Computed values

Formula  System  Functional  Remark  Result
fcc Cu Σ9 (221)[11̄0] symmetrical tilt grain boundary with Si impurity  replacing Cu at the most compressed boundary site, coverage of one solute atom per 0.77 nm²  r2SCAN  this method missed its lab check  segregation energy from substitutional solution in bulk copper (negative when the solute is bound) 0.08 eV
S at the coincidence interface of Cu(111) with N-terminated TiN(111)  one solute atom per 0.66 nm², matched at 4:3 surface cells, rotated by 30°, TiN strained by -2.4% and -2.4%  RPBE  not checked against measurements; an idealized interface, with no sites tried inside the TiN  segregation energy at the preferred site with respect to the substitutional position in bulk Cu (negative = exothermic) -0.13 eV
Ti at the Cu(111)/TaN(0001) coincidence interface with N-terminated WC-type TaN  1 solute per 0.66 nm², 4:3 surface unit cell match, twist angle 30°, TaN strain -0.6% and -0.6%  r2SCAN  not checked against measurements; an idealized interface, with no sites tried inside the TaN; the two sides sheared, so it depends on the coverage  segregation energy at the preferred site with respect to the substitutional position in bulk Cu (negative = exothermic) -3.12 eV